Computed values

| Crystal | System | Method | Remark | Electric quadrupole coupling constant C_Q of the O-17 nucleus [MHz] | Asymmetry parameter η of the electric field gradient tensor |
|---|---|---|---|---|---|
| amorphous InGaZnO4 | O atom (bonded to 1 In and 2 Ga; 3.22 Å from the defect) at interstitial H (charge +1; as a hydroxyl; nearest metals In at 2.5 Å, In at 2.7 Å, Ga at 2.7 Å, Ga at 2.9 Å and In at 3.1 Å) | DFT-r2SCAN | such values missed their lab check; a learned potential made the glass | 5.52 | 0.66 |